the gas-phase oxidative addition Rh(CH2CHCH2)(CO) + Si2H6 → Rh(CH2CHCH2)(SiH3)2(CO); ωB97M-V//ωB97X-D3(BJ); Eckart tunnelling correction κ for the highest-energy TS at 100 °C 1; Eckart tunnelling correction κ for the highest-energy TS at 200 °C 1; Eckart tunnelling correction κ for the highest-energy TS at 300 °C 1; Eckart tunnelling correction κ for the highest-energy TS at 400 °C 1
L12 NbZn3 (Pm-3m), averaged over orientations, single crystal with fully diffuse surfaces; r2SCAN+SOC + a Boltzmann size-effect model (remark: not checked against measurements; its bulk resistivity comes from a calculation that missed its lab check); resistivity of a 5 nm wide square wire at 295 K 41.0 micro-ohm cm; resistivity of a 10 nm wide square wire at 295 K 26.2 micro-ohm cm; resistivity of a 20 nm wide square wire at 295 K 18.7 micro-ohm cm; resistivity of a 50 nm wide square wire at 295 K 14.2 micro-ohm cm
cleavage of the Si–O bond by HF in water for the Si(OSiH3)(OH)F-OSiH3 cluster model of SiO2, with 3 extra explicit water molecules and 1 M etchant, via an associative route; PBE0-D3(BJ)/SMD//B3LYP-D4 (remark: this method missed its lab check); Gibbs free energy of the product complex relative to the separated reactants at 25 °C 20.9 kJ/mol
arsenic-substituted Al0.75Sc0.25N in the wurtzite structure at an anion-site concentration of 8.33%, cell and ions relaxed to zero stress, single Al36Sc12N44As4 SQS cell; r2SCAN+rVV10; ε_11^S (static, ⊥ c) 10.40; static dielectric constant along c at fixed strain 14.62